Calculated properties

PtAsBr [P42/mmc] by r²SCAN+rVV10 → real part of the dielectric constant at a wavelength of 633 nm 5.1, ε″(633 nm) 5.2